Calculated properties

r2SCAN+rVV10 gives BCs$_{3}$Ga$_{2}$S$_{4}$Te$_{2}$ [C2/c, monoclinic] an enthalpy of formation of -1.0 eV/atom.